Calculations on an O atom (bonded to 2 In and 1 Ga; 3.40 Å from the defect) at an O vacancy holding one H (charge +1; as H on metal; the missing O was bonded to 2 In and 2 Zn; nearest metals In at 1.9 Å, In at 2.4 Å, Zn at 2.8 Å, Zn at 2.8 Å and Zn at 3.0 Å) in a-InGaZnO₄ cooled at a rate of 270 × 10¹² K/s with r2SCAN (remark: such values missed their lab check; a learned potential made the glass) yield a ¹⁷O NMR quadrupolar coupling parameter C_Q of 4.81 MHz and a η (EFG) of 0.48.

With LAK on r2SCAN geometries, we obtain for an O atom (bonded to 2 In and 1 Ga at 1.86 to 2.15 Å) in non-crystalline In–Ga–Zn oxide with [In]:[Ga]:[Zn] = 2:1:1 (defect-free, melt-quenched sample 4) (remark: such values missed their lab check; a learned potential made the glass) a ¹⁷O NMR quadrupolar coupling parameter C_Q of 4.80 MHz.

With r2SCAN, we obtain for an O atom (bonded to 2 In and 2 Zn at 2.03 to 2.23 Å) in non-crystalline In–Ga–Zn oxide with [In]:[Ga]:[Zn] = 5:1:6 (defect-free, melt-quenched sample 3) (remark: such values missed their lab check; a learned potential made the glass) a ¹⁷O NMR quadrupolar coupling parameter C_Q of 2.59 MHz and a η (EFG) of 0.05.

With r2SCAN, we obtain for an O atom (bonded to 3 Ga; 2.94 Å from the defect) at an O vacancy holding one H (charge +1; as H on metal; the missing O was bonded to 3 Ga; nearest metals Ga at 1.8 Å, Ga at 2.0 Å, Ga at 2.3 Å, Ga at 3.1 Å and Ga at 3.2 Å) in non-crystalline Ga₂O₃ (remark: such values missed their lab check; a learned potential made the glass) a ¹⁷O NMR quadrupolar coupling parameter C_Q of 4.68 MHz and a η (EFG) of 0.27.

Calculations on an O atom (bonded to 4 In; 3.24 Å from the defect) at interstitial H (charge +1; as a hydroxyl; nearest metals In at 2.6 Å, In at 2.6 Å, In at 2.7 Å, In at 3.1 Å and In at 3.3 Å) in non-crystalline In–Ga–Zn oxide with [In]:[Ga]:[Zn] = 3:1:2 with HSE06 on r2SCAN geometries (remark: such values missed their lab check; a learned potential made the glass) yield a ¹⁷O NMR quadrupolar coupling parameter C_Q of 1.70 MHz.

Calculations on an O atom (bonded to 1 In and 3 Zn; 3.70 Å from the defect) at an O vacancy holding two H (charge +2; as one H on metal and a hydroxyl; the missing O was bonded to 3 In and 1 Zn; nearest metals Zn at 2.1 Å, In at 2.1 Å, In at 2.2 Å, In at 2.7 Å and Zn at 2.8 Å) in amorphous In-Zn-O with In:Zn = 1:3 with HSE06 on r2SCAN geometries (remark: such values missed their lab check; a learned potential made the glass) yield a ¹⁷O NMR quadrupolar coupling parameter C_Q of 1.78 MHz.

With HSE06 on r2SCAN geometries, we obtain for an O atom (bonded to 3 Ga; 2.68 Å from the defect) at interstitial H (charge +1; as a hydroxyl; nearest metals Ga at 2.6 Å, Zn at 2.6 Å, Ga at 2.6 Å, Ga at 2.9 Å and Ga at 3.3 Å) in non-crystalline In–Ga–Zn oxide with [In]:[Ga]:[Zn] = 2:3:1 (remark: such values missed their lab check; a learned potential made the glass) a ¹⁷O NMR quadrupolar coupling parameter C_Q of 5.83 MHz.

Calculations on an O atom (bonded to 1 In, 1 Ga and 1 Zn at 1.84 to 2.14 Å) in non-crystalline In–Ga–Zn oxide with [In]:[Ga]:[Zn] = 1:2:1 (defect-free, melt-quenched sample 2) with HSE06 on r2SCAN geometries (remark: such values missed their lab check; a learned potential made the glass) yield a ¹⁷O NMR quadrupolar coupling parameter C_Q of 5.05 MHz.